A surface Ru atom (bonded to 3 H and 9 Ru, and to N of the adsorbate; 0.1 Å above the adsorbate-free surface's top heavy atom) beside intact adsorbed N2H4 on Ru(0001), with a full layer of H in fcc hollows (coverage 0.99 per nm²) was studied in r2SCAN+rVV10, where its shortest bond length Ru-H equals 1.94 Å, its longest bond length Ru-H equals 2.01 Å, its shortest bond length Ru-Ru equals 2.69 Å, its longest bond length Ru-Ru equals 2.72 Å and its bond length Ru-N (to the adsorbate) equals 2.34 Å.